Compound & Space group & System & Theory & Remark & Highest zone-center phonon [cm-1] \\
\hline
In₆Sr₄O₁₂Te & I-43m & - & MACE-MPA-0 (machine-learned potential) & without LO-TO splitting & 611 \\
Rb2PdOSe & Imm2 & - & HSE06 hybrid DFT & without LO-TO splitting & 423 \\
Sb₃S₂ & R-3m & - & WC & without LO-TO splitting & 225 \\
NiCo₄Sc₅ & P4/mmm & +0.8% [100] uniaxial strain & r2SCAN meta-GGA & without LO-TO splitting & 304 \\
VMoC & P31m & - & DFT (PBEsol) & without LO-TO splitting & 721 \\
BiIn & I4/m & - & MACE-MPA-0 (machine-learned potential) & without LO-TO splitting & 88 \\
GaBiF₆ & R-3 & (11-20) in-plane biaxial strain of -0.5% & PET-OMAD-S (machine-learned potential) & without LO-TO splitting & 574 \\
Ca₆Te₂Se₃ & C2/m & - & MACE-MPA-0 (machine-learned potential) & without LO-TO splitting & 184 \\
SnGe₂S₅Te & P1 & - & rVV10 & without LO-TO splitting & 314 \\
SnCuAu₂ & R3m & (10-10) in-plane biaxial strain of -1.5% & DFT (PBEsol) & without LO-TO splitting & 191 \\
Pd₃Al & Pm-3m & - & r2SCAN meta-GGA & without LO-TO splitting & 232 \\
VBaN₃ & Cmcm & P = 8 GPa & HSE06 hybrid DFT & without LO-TO splitting & 1264 \\
Cd2AlBiO6 & R3 & on the lattice of Mg2AlBiO6 & r2SCAN meta-GGA & without LO-TO splitting & 808 \\
CdSn4Se5 & I4/m & - & SevenNet-l3i5 (machine-learned potential) & doubtful: the cell's symmetry or starting geometry may have kept it from a lower structure; without LO-TO splitting & 134 \\
Pd₇V & I4/mmm & -1% [110] uniaxial strain & GFN1-xTB (tight binding) & without LO-TO splitting & 203 \\
KNaCdS2 & P2/c & - & r2SCAN meta-GGA & without LO-TO splitting & 332 \\
Zr3SSe5 & P3m1 & - & r2SCAN+D3(BJ) & without LO-TO splitting & 316 \\
C49 TiSi₂ & Cmcm & - & PET-OMat-S (machine-learned potential) & without LO-TO splitting & 447 \\
Cu₄CaP₂ & R-3m & - & MACE-MPA-0 (machine-learned potential) & without LO-TO splitting & 270 \\
Al₃Ru₂Ca & P4/mmm & - & HSE06 hybrid DFT & without LO-TO splitting & 410 \\
VGaO₄ & I-4 & - & PET-MAD-S 1.6 (machine-learned potential) & without LO-TO splitting & 970 \\
PbBa₂O₄ & Pbam & - & r2SCAN meta-GGA & without LO-TO splitting & 514 \\
CuAu-ordered AlCuSe₂ & P-4m2 & - & PET-MAD-S 1.6+D3(BJ) (machine-learned potential) & without LO-TO splitting & 389 \\
Bi₂PbZn & I-42d & - & HSE06 hybrid DFT & without LO-TO splitting & 164 \\